Simulation summary

Holes in the valence band of rhombohedral β-copper(I) thiocyanate was studied in HSE06 + SOC, where its Seebeck coefficient at 900 K and a carrier concentration of 1e+18 cm⁻³ equals 686 uV/K, its Seebeck coefficient at 900 K and a carrier concentration of 1e+19 cm⁻³ equals 488 uV/K, its Seebeck coefficient at 900 K and a carrier concentration of 1e+20 cm⁻³ equals 293 uV/K and its Seebeck coefficient at 900 K and a carrier concentration of 1e+21 cm⁻³ equals 120 uV/K.
Within r2SCAN + SOC, n-type carriers in Al2GeTe4 (I-4, No. 82) (remark: The undoped crystal's own electrons and holes change the coefficient by 10 μV/K or more up to 10¹⁸ per cm³ at 600 K and up to 10¹⁹ at 900 K, and the second set's often at heavier doping and lower temperature too. Those values hang on the gap, and on giving electrons and holes the same relaxation time. r2SCAN usually makes a gap too narrow. HSE06 gives these bands a gap of 0.88 eV) is found to have a Seebeck coefficient at 300 K and a carrier concentration of 1e+18 cm⁻³ of -487 uV/K, a Seebeck coefficient at 300 K and a carrier concentration of 1e+19 cm⁻³ of -291 uV/K, a Seebeck coefficient at 300 K and a carrier concentration of 1e+20 cm⁻³ of -121 uV/K and a Seebeck coefficient at 300 K and a carrier concentration of 1e+21 cm⁻³ of -42 uV/K.